{"compound": "cubic VRu₂Cd", "space_group": "Fm3̄m, #225", "system": "at 10 gigapascals", "method": "DFT-PBEsol", "wavenumber of the lowest-lying optical phonon at the Brillouin zone centre (negative if imaginary) [cm⁻¹]": 141.2}
{"compound": "orthorhombic Ta₂TiW₅", "space_group": "Pmm2, #25", "method": "DFT-PBEsol", "wavenumber of the lowest-lying optical phonon at the Brillouin zone centre (negative if imaginary) [cm⁻¹]": 89.60, "total EPC strength λ": 0.798, "electron mean free path at 300 K [nm]": 2.416}